Task: estimate the r2SCAN result for LiBaAlP₂ [C2/m, #12].
Answer: size of the Ba NMR quadrupolar coupling CQ 39.6 MHz, highest zero-field quadrupole resonance frequency of the Ba nuclei 21.7 MHz, principal component of the electric field gradient at the aluminum site -0.79 ×10²¹ V/m², Al-site field-gradient asymmetry parameter 0.07, size of the Al NMR quadrupolar coupling CQ 2.81 MHz and highest zero-field quadrupole resonance frequency of the Al nuclei 0.841 MHz

Q: What does r2SCAN give for Nb₂FeCoIr₂Zn₂ [P4̄m2, #115]?
A: The size of the Zn NMR quadrupolar coupling CQ is 0.725 MHz and the highest zero-field quadrupole resonance frequency of the Zn nuclei is 0.217 MHz.

Task: estimate the r2SCAN result for Al2CrS4 [I-4].
Answer: size of the S NMR quadrupolar coupling CQ 10.9 MHz and highest zero-field quadrupole resonance frequency of the S nuclei 5.63 MHz

Q: What does r2SCAN give for Hf₂MnZn [P4/mmm, #123]?
A: The size of the Mn NMR quadrupolar coupling CQ is 18.9 MHz, the highest zero-field quadrupole resonance frequency of the Mn nuclei is 5.68 MHz, the principal component of the electric field gradient at the zinc site is -0.19 ×10²¹ V/m², the Zn-site field-gradient asymmetry parameter is 0.00, the size of the Zn NMR quadrupolar coupling CQ is 0.574 MHz and the highest zero-field quadrupole resonance frequency of the Zn nuclei is 0.172 MHz.

Q: What does r2SCAN give for La₂Pt₄GaAs₃ [P4̄m2, #115]?
A: The size of the Ga NMR quadrupolar coupling CQ is 23.9 MHz and the highest zero-field quadrupole resonance frequency of the Ga nuclei is 12.0 MHz.

Task: estimate the r2SCAN+U result for CoAl2F9 [C2/m].
Answer: size of the Al NMR quadrupolar coupling CQ 0.953 MHz and highest zero-field quadrupole resonance frequency of the Al nuclei 0.285 MHz

Task: estimate the r2SCAN+U result for K₂NaMnO₄ [Fddd, #70].
Answer: size of the Mn NMR quadrupolar coupling CQ 6.35 MHz and highest zero-field quadrupole resonance frequency of the Mn nuclei 1.77 MHz

Q: What does r2SCAN give for SrPd₂GaAl [P4/nmm, #129]?
A: The size of the Ga NMR quadrupolar coupling CQ is 3.41 MHz, the highest zero-field quadrupole resonance frequency of the Ga nuclei is 1.70 MHz, the principal component of the electric field gradient at the aluminum site is -0.77 ×10²¹ V/m², the Al-site field-gradient asymmetry parameter is 0.00, the size of the Al NMR quadrupolar coupling CQ is 2.71 MHz and the highest zero-field quadrupole resonance frequency of the Al nuclei is 0.814 MHz.